Calculated properties

Task: estimate the HSE06 result for interstitial N in α-Al2O3 (R-3c) (charge +2, spin 1/2, about C1 symmetry, nucleus: Al with 6 O at 1.79 to 2.13 Å, 2.91 Å from the atom with the most spin) (remark: a lower, rearranged state exists).
Answer: quadrupole coupling constant CQ(²⁷Al) 7.55 MHz, asymmetry parameter η 0.50, net unpaired spin inside the atomic Voronoi polyhedron 0.006 electrons, net s-electron spin within the atom's projector augmented-wave sphere 0.002 electrons, atomic p spin population ρp (PAW sphere) 0.002 electrons and d-orbital spin population in the atom's PAW sphere 0.001 electrons

Q: What does r2SCAN on HSE06 geometries give for O incorporated on the N sublattice paired with the Al vacancy (ON–VAl) in wurtzite AlN (P6₃mc, #186) (charge 0, spin 1, about Cs symmetry, nucleus: Al with 4 N at 1.88 to 1.89 Å, 1.88 Å from the atom with the most spin, mean of 2 alike)?
A: The quadrupole coupling constant CQ(²⁷Al) is 2.85 MHz and the net unpaired spin inside the atomic Voronoi polyhedron is 0.002 electrons.